K2Na2IrO4 (space group P21/c), (10-2) surface, ending in K over Na, from the bulk band edges | r2SCAN meta-GGA | electron affinity (EA) 1.42 eV
SnCuTb3S7 (space group P6_3, hexagonal), missing S atom (VS), Wyckoff position 6c at (0.08, 0.56, 0.26), growth conditions giving the defect its lowest formation energy | r2SCAN with HSE06 band edges (remark: further charges may be stable) | formation energy (EF = Eg/2) 1.24 eV
Ba3ScBi3 (space group P21/c), (001) surface, ending in Ba over Bi, from the bulk band edges | HSE06 hybrid DFT | electron affinity (EA) 1.69 eV
In4Bi3S10 (space group P-1, triclinic), Br dopant on a S site (BrS), 2i site at (0.37, 0.52, 0.9) | DD-RSH-CAM | E(1+/1−) - E_VBM 1.35 eV | E_CBM - E(1+/1−) 0.28 eV
GeS2 (space group I-42d), S on Ge's site | r2SCAN with HSE06 band edges | E(1−/2−) - E_VBM 2.46 eV | E_CBM - E(1−/2−) 1.25 eV
CrScN2(10-11) surface (space group R-3m, rhombohedral), terminated by half a layer of N over half a layer of Cr, half a layer of N and Sc | r2SCAN meta-GGA | out-of-plane displacement of outer nitrogen atoms (positive away from the slab centre) -0.24 angstrom
SrCa2Zn4 (space group Immm), (011) surface, ending in half a plane of Sr over Zn | r2SCAN meta-GGA | out-of-plane displacement of outer strontium atoms (positive away from the slab centre) -0.14 angstrom
zinc-blende cadmium telluride, migration of the H interstitial, 1+ charge state | CCSD(T) embedded in RPA+ (remark: this method missed its lab check) | migration energy for three-dimensional diffusion 0.71 eV
orthorhombic-I zirconium oxide, Zr self-interstitial (Zr_i) | r2SCAN with HSE06 band edges (remark: further charges may be stable) | E(2+/1+) - E_VBM 3.80 eV | E_CBM - E(2+/1+) 1.58 eV | E(1+/0) - E_VBM 3.93 eV | E_CBM - E(1+/0) 1.45 eV
SrMo3O14P2(100) surface (space group P2_1/m, monoclinic), terminated by Sr over O, from the bulk band edges | HSE06 hybrid DFT | electron affinity (EA) 2.42 eV
CrV12Si3(001) surface (space group Pmmm, orthorhombic), terminated by half a layer of V over V2Si and V | r2SCAN meta-GGA | electron work function 3.76 eV
cubic yttrium(III) oxide (space group Ia-3, cubic), Ge–N defect pair (GeY–NO) | HSE06 hybrid DFT | total magnetic moment in charge state +4 0 μB | total magnetic moment in charge state +3 1 μB | total magnetic moment in charge state +1 1 μB | total magnetic moment in charge state 0 0 μB | total magnetic moment in charge state -2 0 μB
MgCdSe2 (space group P3m1), N on Se's site, site 1b at 1/3 2/3 0.11 | r2SCAN+rVV10 with HSE06 band edges | no. of unpaired electrons for defect charge +3 0.00 | no. of unpaired electrons for defect charge +2 1 | no. of unpaired electrons for defect charge +1 0.00 | no. of unpaired electrons for defect charge 0 1 | no. of unpaired electrons for defect charge -1 0.00
DyCl3 (space group Cmcm), (001) surface, ending in Cl over DyCl | r2SCAN+rVV10 | surface formation energy 0.27 J m-2
Ba3Al3As5 (space group R-3c), interstitial Al | HSE06 hybrid DFT | E(0/1−) - E_VBM 1.75 eV | E_CBM - E(0/1−) 0.20 eV
Cu2GeS3 (copper germanium sulfide) (space group Imm2, orthorhombic), Co at infinite dilution | r2SCAN meta-GGA (remark: it replaces Ge) | enthalpy of solution at saturation 0.51 eV | ΔV -5.9 Å³ per solute atom | μ_solute 2.1 μB
Eu4OBr6 (space group P63mc), Br migration by the vacancy mechanism, charge: -1, path: the easiest | HSE06 on a learned potential's paths | migration barrier 0.46 eV
BaTi5O11 (barium pentatitanate) (space group P2_1/c, monoclinic), neutral missing O atom (VO), 4e (0.51, 0.57, 0.11), O-rich environment | r2SCAN meta-GGA | defect formation energy without geometry optimisation 5.81 eV
Ir2RhY4(01-12) surface (space group R-3m, rhombohedral), terminated by half a layer of Rh over 2 Y | r2SCAN meta-GGA | electron work function 2.91 eV
A-lanthanum(III) oxide, Au dopant on a La site (AuLa), optimal growth conditions for forming the defect | r2SCAN with HSE06 band edges (remark: further charges may be stable) | defect formation energy of the -4 charge state for EF at the valence band edge 14.70 eV
ordered W0.5Mo0.5O3(010) surface (space group Amm2, orthorhombic), terminated by half a layer of O over WMoO2, from the bulk band edges | r2SCAN meta-GGA | ionization potential 8.03 eV
BaCa2Sb2 (space group P-3m1), (10-11) surface, ending in Ca over Sb | r2SCAN+rVV10 | out-of-plane displacement of outer calcium atoms (positive away from the slab centre) -0.16 angstrom
AlCdAsSe (space group R3m, rhombohedral), neutral missing As atom (VAs), As-rich growth conditions | r2SCAN+rVV10 | defect formation enthalpy ΔHf 4.02 eV
CdZn3Se4 (space group P-43m), Zn on Cd's site, in the growth that favours it most | r2SCAN with HSE06 band edges | formation energy (EF = Eg/2) -0.10 eV